Simulation summary

crystal & symmetry & system & method & remark & result \\
\hline
stannite Cu2CdSnSe4 & I-42m & Mn substituting for Cu, 6.25% Mn & r²SCAN & doubtful: the moment doesn't fit the electron count, so bands are partly filled on this k-mesh & total spin moment m$_{s}$ of the cell 4.753 μ_B; maximum local spin moment 4.377 μ_B \\
cassiterite (tin dioxide) & - & substitutional Cu impurity at the Sn site (CuSn), sublattice concentration 1/8 & r²SCAN & doubtful & total spin moment m$_{s}$ of the cell 1.036 μ_B; maximum local spin moment 0.630 μ_B \\
orthorhombic AgCu$_{2}$PS$_{4}$ & Pmn2$_{1}$ & substitutional I impurity at the S site (IS) (site 2 of 3), sublattice concentration 1/16 & GGA-PBEsol & - & total spin moment m$_{s}$ of the cell 0.998 μ_B; maximum local spin moment 0.183 μ_B \\
KTaO3 & Cmmm & neutral Ta vacancy, 40-atom cell & PBEsol+SOC & - & total spin moment m$_{s}$ of the cell 1.001 μ_B; maximum local spin moment 0.337 μ_B; maximum on-site orbital magnetic moment (absolute value) 0.000 μ_B \\
rhombohedral Ba$_{3}$W$_{2}$O$_{9}$ & R$\bar{3}$c & substitutional Na impurity at the Ba site (NaBa), sublattice concentration 1/6 & GGA-PBEsol & - & total spin moment m$_{s}$ of the cell 1 μ_B; maximum local spin moment 0.199 μ_B \\
Sr2SnF8 & C2/m & Sb substituting for Sn, 1 in 4 & r2SCAN+rVV10 & - & total spin moment m$_{s}$ of the cell 1 μ_B; maximum local spin moment 0.223 μ_B \\
BiAsSe3 & R3m & Ni substituting for As, 1 in 7 & rVV10 & - & total spin moment m$_{s}$ of the cell 1.073 μ_B; maximum local spin moment 0.691 μ_B \\
triclinic AlFe$_{9}$Si$_{6}$ & P1 & intermediate pair & HSE & doubtful: the cells may differ in a second way, such as a distortion that only some of them made, so their differences needn't come from the stated change & total spin moment m$_{s}$ of the cell 36.1 μ_B \\
ZnPVO5 & C2/c & neutral P-on-V antisite, 32-atom cell & r2SCAN+D3(BJ) & - & total spin moment m$_{s}$ of the cell 6 μ_B; maximum local spin moment 1.617 μ_B \\
tetragonal LiBaBi & P4/nmm & neutral missing Bi atom (VBi), supercell size: 24 atoms & r2SCAN+rVV10 & doubtful & total spin moment m$_{s}$ of the cell 0.181 μ_B; maximum local spin moment 0.020 μ_B \\
Tl3NbO4 & Imm2 & Cd substituting for Tl (3-fold site), 1 in 12 & r2SCAN+rVV10 & - & total spin moment m$_{s}$ of the cell 1 μ_B; maximum local spin moment 0.126 μ_B \\
Mg7ZnO8 & P4/mmm & Ag substituting for Mg (site 4 of 4), 1 in 28 & r2SCAN+D4 & - & total spin moment m$_{s}$ of the cell 1 μ_B; maximum local spin moment 0.424 μ_B \\
BaNiO3 & P63mc & Ag substituting for Ni, 1 in 6 & GGA-PBEsol & - & total spin moment m$_{s}$ of the cell 1 μ_B; maximum local spin moment 0.307 μ_B \\
monoclinic In$_{4}$Ga$_{4}$Se$_{7}$Te & Pm & substitutional Pb impurity at the In site (PbIn) (site 1 of 4), Pb doping level: 12.5% & r2SCAN+rVV10 & doubtful & total spin moment m$_{s}$ of the cell 0.187 μ_B; maximum local spin moment 0.033 μ_B \\
cubic Fr$_{2}$PdH$_{6}$ & Fm$\bar{3}$m & neutral H interstitial (H$_\text{i}$), supercell size: 36 atoms & GGA-PBEsol & - & total spin moment m$_{s}$ of the cell 1 μ_B \\
delafossite LaCuO2 & R-3m & Bi substituting for Cu, 1 in 8 & TASK & - & total spin moment m$_{s}$ of the cell 2.001 μ_B \\
trirutile-type MgBi$_{2}$O$_{6}$ & - & substitutional Re impurity at the Bi site (ReBi), sublattice concentration 1/8 & HSE & doubtful & total spin moment m$_{s}$ of the cell 0.250 μ_B; maximum local spin moment 0.103 μ_B \\
monoclinic Rb$_{2}$PdCl$_{4}$F$_{2}$ & C2/m & substitutional Co impurity at the Pd site (CoPd), sublattice concentration 1/4 & r2SCAN+rVV10 & - & total spin moment m$_{s}$ of the cell 3 μ_B; maximum local spin moment 2.550 μ_B \\
cubic NbNi$_{2}$ & Fd$\bar{3}$m & substitutional Hf impurity at the Nb site (HfNb), sublattice concentration 1/8 & HSE & doubtful & total spin moment m$_{s}$ of the cell 12.02 μ_B \\
orthorhombic Sr$_{2}$ZnO$_{3}$ & Immm & neutral missing Zn atom (VZn), supercell size: 30 atoms & r²SCAN & - & total spin moment m$_{s}$ of the cell 2 μ_B; maximum local spin moment 0.198 μ_B \\
cubic gallium nitride & - & substitutional Ir impurity at the Ga site (IrGa), sublattice concentration 1/16 & GGA-PBEsol & - & total spin moment m$_{s}$ of the cell 1.996 μ_B; maximum local spin moment 0.747 μ_B \\
orthorhombic Mg$_{2}$ZnO$_{3}$ & Cmmm & substitutional Au impurity at the Mg site (AuMg) (site 1 of 3), sublattice concentration 1/16 & GGA-PBEsol & - & total spin moment m$_{s}$ of the cell 1 μ_B; maximum local spin moment 0.489 μ_B \\
trigonal ordered GaSe$_{0.625}$S$_{0.375}$ & P3m1 & substitutional Si impurity at the Ga site (SiGa) (site 3 of 8), Si doping level: 12.5% & LDA (VWN) & doubtful & total spin moment m$_{s}$ of the cell 0.000 μ_B; maximum local spin moment 0.000 μ_B \\
triclinic V$_{4}$O$_{9}$N & P1 & dopants on nearby sites & rVV10 & - & total spin moment m$_{s}$ of the cell 2 μ_B; maximum local spin moment 1.136 μ_B \\